Calculated properties

Within DD-PBE0 on r2SCAN geometries, an interstitial metal atom, Mg, in a-SiN:H with hydrogen concentration of 20 at.% (charge 0, mean over cells' lowest sites) (remark: not checked against measurements; the glass is a bond-switching model; the guest binds to a flaw of the glass in some cells) is found to have a solution energy relative to a free magnesium atom of -2.18 eV.